Bi1 In1 N2 Sc4 (#187), (11-20) surface, thickness t = 6.6 Å by DFT (PBEsol) → workfunction 3.40 eV
Rh1 S8 Sb3 (#166), isolated sheet, 1-layer slab by DFT (LDA) → workfunction 5.35 eV
Hf2ZrMo3N6 (P-62m), (10-10) surface, 4.4 Å film by vdW-DF-C09 → workfunction 3.69 eV
Al2 Ni1 Pd6 (#69), (001) surface, thickness t = 12.0 Å by hybrid DFT (HSE06) → workfunction 4.81 eV
Au1 Ba1 Pd2 (#166), (10-10) surface, thickness t = 8.0 Å by DFT (r2SCAN) → workfunction 3.61 eV
PdAuIn2 (Fm-3m), (110) surface, 11.7 Å film by hybrid DFT (HSE06) (remark: doubtful) → workfunction 4.38 eV
Pd2 Si2 Sr1 (#139), (100) surface, thickness t = 8.5 Å by DFT (r2SCAN) → workfunction 3.77 eV
Au1 La1 Pd2 (#51), (001) surface, thickness t = 13.7 Å by hybrid DFT (HSE06) → workfunction 3.77 eV